At the B3LYP-D4/C-PCM with 12 explicit outer waters level, the water-solvated [Ta(C₆H₁₂NO₃)(OH)₂] complex (octahedral, singlet, ligand bound by 3 alcohol O and 1 amine N; ligand, in any protonation state: triethanolamine) shows a mean bond length from Ta to the ligand's alcohol O of 1.993 Å, a mean bond length from Ta to the ligand's amine N of 2.374 Å, a mean bond length from Ta to hydroxide of 1.932 Å, a number of hydrogen bonds donated to the outer waters of 2 and a number of hydrogen bonds accepted from the outer waters of 6.